crystal; case; functional; remark; energy barrier for the domain wall to step through the defect in the easier direction [eV]; barrier to the wall stepping through the defect in the less favourable direction [eV]; overall energy barrier for the domain wall to pass the defect, easier direction [eV]; overall energy barrier for the domain wall to pass the defect, harder direction [eV]; energy barrier for moving the defect-free domain wall over the same wall area [eV]
In in place of Al at the 180° domain wall on (10-10) in wurtzite AlN; the zigzag inversion boundary IDB*, charge 0, one defect per 93 Å² of wall, wall moving held flat; r2SCAN on r2SCAN+rVV10 geometries; not checked against measurements; 3.351; 3.423; 3.511; 3.519; 3.110